According to ωB97M-V//ωB97X-D3(BJ), the gas-phase bond fission of RhOBr2 yielding RhBr2 + O (remark: not checked against measurements; unsure, as CCSD(T) disagrees) has a ΔE_diss(0 K) of 3.22 eV.

According to B2GP-PLYP-D3(BJ)//ωB97X-D3(BJ), the gas-phase dissociation Ga(CH2Ph)Cl2 → Ga(CH2Ph)Cl + Cl (remark: not checked against measurements) has a ΔE_diss(0 K) of 4.27 eV.

According to PBE0-D3(BJ)//ωB97X-D3(BJ), the gas-phase dissociation TiF4(PH3) → TiF3(PH3) + F (remark: not checked against measurements) has a ΔE_diss(0 K) of 5.34 eV.

According to B2GP-PLYP-D3(BJ)//ωB97X-D3(BJ), the gas-phase dissociation AlMe2(NH2) → AlMe(NH2) + CH3 (remark: not checked against measurements) has a ΔE_diss(0 K) of 3.50 eV.

At the B2GP-PLYP-D3(BJ)//ωB97X-D3(BJ) level, the gas-phase dissociation AlF3(OMe2) → AlF3 + Me2O (remark: not checked against measurements) shows a ΔE_diss(0 K) of 1.54 eV.

At the B2GP-PLYP-D3(BJ)//ωB97X-D3(BJ) level, the gas-phase dissociation GeMe2(tBu) → GeMe(tBu) + CH3 (remark: not checked against measurements) shows a ΔE_diss(0 K) of 2.12 eV.

At the r2SCAN-D4//ωB97X-D3(BJ) level, the gas-phase bond fission of OsO2F yielding OsO2 + F (remark: not checked against measurements) shows a ΔE_diss(0 K) of 5.16 eV.

At the PBE0-D3(BJ)//ωB97X-D3(BJ) level, the gas-phase bond fission of TiF2 yielding TiF + F (remark: not checked against measurements) shows a ΔE_diss(0 K) of 6.26 eV.

At the CCSD(T)//ωB97X-D3(BJ) level, the gas-phase dissociation SiMe2Br2 → SiMeBr2 + CH3 (remark: not checked against measurements) shows a ΔE_diss(0 K) of 3.90 eV.

According to ωB97M-V//ωB97X-D3(BJ), the gas-phase dissociation phenol → OPh + H (remark: not checked against measurements) has a ΔE_diss(0 K) of 3.67 eV.

At the ωB97M-V//ωB97X-D3(BJ) level, the gas-phase dissociation Se(OH)(OiPr) → Se(OiPr) + OH (remark: not checked against measurements) shows a ΔE_diss(0 K) of 2.82 eV.

At the ωB97M-V//ωB97X-D3(BJ) level, the gas-phase dissociation Co(CO)(NO)(SMe2) → Co(NO)(SMe2) + CO (remark: not checked against measurements; far from the other functionals; spin-contaminated) shows a ΔE_diss(0 K) of 1.29 eV.

According to r2SCAN-D4//ωB97X-D3(BJ), the gas-phase dissociation AlH2(tBu) → AlH(tBu) + H (remark: not checked against measurements) has a ΔE_diss(0 K) of 3.38 eV.

According to PBE0-D3(BJ)//ωB97X-D3(BJ), the gas-phase bond fission of PBr3 yielding PBr2 + Br (remark: not checked against measurements) has a ΔE_diss(0 K) of 2.57 eV.

According to ωB97M-V//ωB97X-D3(BJ), the gas-phase dissociation SnMe(OH) → Sn(OH) + CH3 (remark: not checked against measurements) has a ΔE_diss(0 K) of 2.47 eV.

At the B2GP-PLYP-D3(BJ)//ωB97X-D3(BJ) level, the gas-phase dissociation WF6(PMe3) → WF6 + PMe3 (remark: not checked against measurements) shows a ΔE_diss(0 K) of 0.71 eV.

At the ωB97M-V//ωB97X-D3(BJ) level, the gas-phase dissociation AsH2(OtBu) → AsH2 + OtBu (remark: not checked against measurements) shows a ΔE_diss(0 K) of 2.77 eV.

According to B2GP-PLYP-D3(BJ)//ωB97X-D3(BJ), the gas-phase dissociation AlMe3 → AlMe2 + CH3 (remark: not checked against measurements) has a ΔE_diss(0 K) of 3.44 eV.

According to PBE0-D3(BJ)//ωB97X-D3(BJ), the gas-phase dissociation W(iPr)Cl5 → W(iPr)Cl4 + Cl (remark: not checked against measurements) has a ΔE_diss(0 K) of 1.96 eV.

According to ωB97M-V//ωB97X-D3(BJ), the gas-phase dissociation C6H5I → Ph + I (parent molecule: iodobenzene) (remark: not checked against measurements) has a ΔE_diss(0 K) of 2.82 eV.

At the r2SCAN-D4//ωB97X-D3(BJ) level, As(SH)2(g) dissociating to As(SH)(g) and SH(g) (remark: not checked against measurements) shows a ΔE_diss(0 K) of 2.56 eV.

According to PBE0-D3(BJ)//ωB97X-D3(BJ), W(CO)5(NH3)(g) dissociating to W(CO)4(NH3)(g) and CO(g) (remark: not checked against measurements) has a ΔE_diss(0 K) of 1.91 eV.

According to r2SCAN-D4//ωB97X-D3(BJ), SiH3(NCO)(g) dissociating to SiH3(g) and NCO(g) (remark: not checked against measurements) has a ΔE_diss(0 K) of 4.74 eV.

At the ωB97M-V//ωB97X-D3(BJ) level, WF4(NH2)(g) dissociating to WF4(g) and NH2(g) (remark: not checked against measurements) shows a ΔE_diss(0 K) of 3.55 eV.